Computed values

GAM gives In2Ga2AlAs2Sb3 (Cm) an energy of formation of 0.0 eV per atom. DFT (r2SCAN) predicts that Ta2Nb2Ru (I4/mmm) has an energy of formation of -0.3 eV per atom. DFT-PBEsol gives NaTlCdTe2 (C2/m) an energy of formation of -0.5 eV per atom. PET-OMat-S (machine-learned potential) predicts that Ca4Ru (Pm-3m) has an energy of formation of 0.2 eV per atom. DFT-PBEsol gives LaIrP (I41md) an energy of formation of -1.2 eV per atom. SG4 predicts that In2Ga2AsSb3 (Pmm2) has an energy of formation of -0.1 eV per atom. SevenNet-l3i5 (machine-learned potential) predicts that PrIrPt (Imma) has an energy of formation of -0.8 eV per atom. RPA@r2SCAN predicts that TiAl2 (P6/mmm) (remark: doubtful: it includes the strain energy of another functional's geometry) has an energy of formation of -0.3 eV per atom.